DFT results

1. HCoOCl in P63mc, (11-20) surface, 6.6 Å film: r²SCAN surface energy γ 0.4 J m-2
2. YHfCo4 in F-43m, La substituting for Y, 1 in 4: r²SCAN (remark: doubtful: two programs disagree under PBEsol) energy of substitution 1.0 eV
3. TiAg2F8 in P-3m1: r²SCAN DOS within ~0.4 eV of EF 0.139 states/eV per atom
4. orthorhombic Hf3ZrTi4As4 in Amm2, #38: PET-OMAD-S (machine-learned potential) formation energy per atom -1.0 eV atom⁻¹